Computed values

When La2ZnNiS5 in Pnma is calculated with r2SCAN+rVV10, the average volume per atom is 21 Å³ per atom.
We ran DFT (r2SCAN) on BeGa₂N₄Si in No. 20 and found that its average volume per atom is 10 Å³ per atom.
We ran r2SCAN+rVV10 on GeS₄Te in No. 1 and found that its average volume per atom is 27 Å³ per atom.
When BN₅Sc₄ in No. 36 is calculated with DFT (r2SCAN), the average volume per atom is 11 Å³ per atom.